First-principles data

ordered Mg0.5Cd0.25Zn0.25O in Cm, under biaxial strain of +1% in the (001) plane / r2SCAN+D3(BJ)-ATM / average volume per atom: 13 Å³/atom
NaCuHgSnS4 in I-4 / r2SCAN+SOC / directionally averaged hole effective mass (harmonic mean): 0.479 m0
V6SiAs in Pm-3 / HSE06 hybrid DFT / E_form: -0.6 eV per atom
Cs3Au2Br in Immm, at 1 GPa / DFT-LDA / average volume per atom: 40 Å³/atom
InGa3N4 in R3m / r2SCAN meta-GGA / E_form: -0.4 eV per atom
Ca3STe2 in P-3m1 / r2SCAN meta-GGA / C33: 77.94 GPa / C44: 36.66 GPa / ν_VRH: 0.229 / polycrystalline longitudinal sound velocity: 4.713 km/s / polycrystalline transverse sound velocity: 2.793 km/s / Debye characteristic temperature from elastic data: 299.0 K
InAl7N5AsP2 in Pm, uniaxially strained by +2% along [010] / DFT (PBEsol) / average volume per atom: 15 Å³/atom
W2MoPt in Pmmm / HSE06 hybrid DFT / E_form: 0.1 eV per atom
Ba2V3O9 in P21, under biaxial strain of +0.5% in the (001) plane / r2SCAN meta-GGA / magnetic moment per atom: 0.1 μB per atom
La2Ni2Al in Immm / r2SCAN+rVV10 / theoretical band gap Eg: 0.0 eV
SrCaN12 in F222 / DFT (PBEsol) / total (electronic + ionic) dielectric constant: 7
MgScGaO4 in Imma / PET-OMAD-S (machine-learned potential) (remark: without LO-TO splitting) / highest Γ-point phonon frequency: 683 cm-1